Compound; Case; Method; Remark; Result
Si-centred dangling bond with O₂Si back-bonds near the interface of SiO2 grown on Si(111); 1.4 Å into the amorphous SiO2 from interface 1, total charge +1, reaction: Si-H + H on an anion → bare Si + H2; r²SCAN + transition-state theory with a kT/h prefactor; "one path at one site in one model; the reactants have a lower arrangement; the same calculation in HSE06 missed its lab check"; "log10 of the forward rate constant (s⁻¹) from the ZPE-corrected barrier at 125 °C 7.4; log10 of the forward rate constant (s⁻¹) from the ZPE-corrected barrier at 400 °C 9.9"
a-SiO2/a-InGaZnO4 interface with a nearby oxygen vacancy; 0.3 Å into the amorphous SiO2 from interface 1, total charge +2, reaction: H in the O vacancy + H on a nearby anion → the vacancy + H2; HSE06 + transition-state theory with a kT/h prefactor; "one path at one site in one model; the H2 is bound to the site; not checked against measurements"; "log10 of the forward rate constant (s⁻¹) from the ZPE-corrected barrier at 125 °C -10.1; log10 of the forward rate constant (s⁻¹) from the ZPE-corrected barrier at 400 °C -0.4"
O vacancy near the interface of SiO2 on the polar faces of 4H-SiC; 0.4 Å into the amorphous SiO2 from interface 2, the C face, (000-1), of 4H-SiC against SiO2, total charge 0, reaction: Si-C + H2O → Si-OH + H-C; HSE06 + transition-state theory with a kT/h prefactor; "one path at one site in one model; not checked against measurements"; "log10 of the forward rate constant (s⁻¹) from the ZPE-corrected barrier at 125 °C 10.5; log10 of the forward rate constant (s⁻¹) from the ZPE-corrected barrier at 400 °C 11.7; base-10 logarithm of the reverse rate constant (s⁻¹) including zero-point energy at 125 °C -25.9; base-10 logarithm of the reverse rate constant (s⁻¹) including zero-point energy at 400 °C -9.8"